First-principles data

Within PBEsol on HSE06 geometries, a native oxygen interstitial adjacent to a native oxygen interstitial in ordered Hf0.5Zr0.5O2 (space group Pc, #7) (polar orthorhombic phase, Hf and Zr in alternate (001) planes, charge +1, spin 1/2, about C1 symmetry, nucleus: Zr with 7 O at 2.04 to 2.25 Å, 2.18 Å from the atom with the most spin) (remark: this charge is never the stable one) is found to have a ⁹¹Zr nuclear quadrupole coupling constant (NQCC) of -29.6 MHz and a Voronoi spin population of the atom of -0.001 electrons.

F absorbed interstitially just under the (110) surface of W (weakest-bound of 3 F_ads per cell (5.3 nm⁻²) taken to its lowest-energy site with depth between 2.15 and 4.3 Å, the rest remaining F_ads) was studied in rev-vdW-DF2, where its Δr_max of the host atoms (due to all F in the cell) equals 0.52 Å and its host deformation energy E_def (per cell, all F atoms combined) equals 3.01 eV.

a coherently strained Au film on a MoS2 monolayer was studied in PBEsol (remark: the same calculation in r2SCAN+rVV10 missed its lab check on wetting), where its energy change per atom on transferring metal from its unstrained bulk to monolayer 1 (negative when it wets) equals 1.12 eV, its differential formation energy per atom of monolayer 2 (reference: unstrained bulk metal) equals 0.08 eV, its differential formation energy per atom of monolayer 3 (reference: unstrained bulk metal) equals -0.05 eV, its change in surface energy on adding the first monolayer, relative to the bulk metal equals 2.11 J m-2 and its binding energy per atom of the first monolayer relative to free atoms (positive = bound) equals 2.61 eV.

HfCl4 adsorbed on a full inhibitor layer of (dimethylamino)trimethylsilane (bound by SiMe3(NMe2) → SiC3H9* + C2H6N*; 0.8 per nm²) on adsorbate-free amorphous HfO2 (surface cell area 1.19 nm², p = 10 Pa) was studied in transition-state theory on HSE06-D3(BJ)//r2SCAN+rVV10 (remark: not checked against measurements; one patch of a glass that a learned potential made; with estimated vibrations), where its log10(equilibrium coverage) of the molecularly adsorbed species at 250 °C, as a fraction of sites and with reactions neglected equals 0.0.

Within ωB97M-V/SMD//B3LYP-D4 with 12 explicit outer waters, the aqueous half-reaction [MoOF2(OH)2]⁻ + H2O + e⁻ ⇌ [MoF2(OH)4]²⁻ (remark: the method's mean absolute error on like measurements is 0.19 V) is found to have a standard redox potential (vs. SHE) of -0.65 V.

Within LAK on r2SCAN geometries, a Zn atom (bonded to 4 O; 2.75 Å from the defect) at interstitial H (charge -1; as a hydroxyl; nearest metals Zn at 2.5 Å, In at 2.7 Å, Zn at 2.7 Å, In at 3.0 Å and Ga at 3.1 Å) in amorphous multicomponent oxide with In, Ga and Zn cations in a mole ratio of 2:2:1 (remark: such values missed their lab check; a learned potential made the glass; metals trap two of the electrons, and in HSE06 such forms are almost never as stable as charge +1) is found to have an electric quadrupole interaction constant C_Q(⁶⁷Zn) of 13.6 MHz.

An O atom (in Cl3H2HfO3Si; bonded to Si and Hf) of the adsorbed product of the step Hf-O-H* + SiCl4 → Hf-O-SiCl3* + HCl (earlier: HfCl4 binds at O-H and loses Cl as HCl, then H2O replaces the grafted group's Cl with OH, releasing HCl (three times)) on α-cristobalite SiO2(101) surface with 4.9 single silanol groups per nm² (adsorbate coverage of 0.61 per nm²) was studied in r2SCAN+rVV10 (remark: the product may have lower forms), where its length of the O–Si bond equals 1.60 Å, its length of the O–Hf bond equals 1.97 Å and its vertical offset Δz from the highest non-H atom of the pre-adsorption surface equals 2.5 Å.

Within CCSD(T)//ωB97X-D3(BJ), gaseous MoCl(OEt) (name: chloro(ethoxo)molybdenum) (remark: not checked against measurements) is found to have a vertical ionization potential of 7.77 eV, an AIE of 7.25 eV, a vertical electron affinity (VEA) of 0.89 eV, an electron affinity E(optimized neutral) − E(optimized anion) of 1.50 eV and a VDE (anion) of 2.01 eV.

an Si atom inserted into amorphous Ta50C25N25 (relaxation started from the biggest holes in the network, averaged over sites) was studied in r2SCAN (remark: a learned potential made the glass), where its QTAIM charge of Si at the equilibrium position equals 0.61 e, its Bader volume of Si at rest equals 11.8 Å3, its m_Si at the local minimum equals 0.0 μ_B and its first-neighbour distance of the Si atom at its local energy minimum equals 1.87 Å.

the gas-phase dissociation GeMe3(NEt2)⁺ → GeMe2(NEt2) + CH3⁺ was studied in ωB97M-V//ωB97X-D3(BJ) (remark: not checked against measurements), where its dissociation energy D_0 equals 5.95 eV.

The reaction Y* + 3 H(Me2amd)(g) → Y vacancy holding 3 H + Y(Me2amd)3(g) (Me2amd = N,N'-dimethylacetamidinate) at a top Y atom (originally bonded to 5 O) on clean Y2O3(111), bixbyite (D5_3) structure (1.94 nm² surface cell) was studied in ωB97M-V//r2SCAN+rVV10 (remark: r2SCAN+rVV10 missed its lab check on which materials etch), where its ΔE_overall per atom removed equals 0.82 eV.

Within harmonic transition-state theory on r2SCAN+rVV10//rev-vdW-DF2, the decomposition of chemisorbed or physisorbed CH2C to surface-bound CHC and H on Co/Si-terminated CoSi2(110) (remark: the same calculation in rev-vdW-DF2 missed its lab check on barriers) is found to have a log10 k_fwd (s⁻¹) at 200 °C of 4.2, a log10 k_fwd (s⁻¹) at 300 °C of 5.8, a log10 k_fwd (s⁻¹) at 400 °C of 6.9 and a lg(k_rev/s⁻¹) at 300 °C, site-normalised, unit coverages of 5.8.

diffusion of the Co vacancy along the coincidence interface of Si-terminated CoSi2(111) with two sheets of graphene (coincidence lattice of 3:7 surface meshes, azimuthal rotation 10.9°, graphene strained by 0.1% and 0.1%) was studied in r2SCAN+rVV10 (remark: the same calculation in r2SCAN missed its lab check; an idealized interface; the saddle's electronic state is unsure), where its migration activation energy Ea,m parallel to [-101] equals 1.80 eV, its migration activation energy Ea,m parallel to [1-21] equals 1.80 eV, its lowest activation energy for migration along the boundary minus that in the bulk equals -0.86 eV and its migration barrier in the easiest direction minus the bulk's, plus the segregation energy equals -1.27 eV.

A Ga atom (bonded to 5 O; 3.18 Å from the defect) at an O vacancy (charge +2; the missing O was bonded to 2 In and 1 Ga; nearest metals Ga at 2.4 Å, In at 2.5 Å, In at 2.5 Å, Ga at 3.0 Å and Zn at 3.1 Å) in glassy InGaZnO4 was studied in HSE06 on r2SCAN geometries (remark: such values missed their lab check; a learned potential made the glass), where its C_Q(⁷¹Ga) equals 5.5 MHz.

the gas-phase dissociative electron attachment e⁻ + SiH3(StBu) → SiH3⁻ + StBu was studied in PBE0-D3(BJ)//ωB97X-D3(BJ) (remark: not checked against measurements), where its thermochemical onset at 0 K equals 2.20 eV.

Within B3LYP-D4/C-PCM, the sixth intermediate in the aqueous cleavage of the Si-N bond of Si(NH2)3-NHSi(CH3)3 (a cluster model of SiCN) by water (helped by H3PO4) (3 further explicit waters, etchant at 1 mol/L, associative path; at this point: adduct) is found to have a distance between the central Si and the leaving N of 1.932 Å.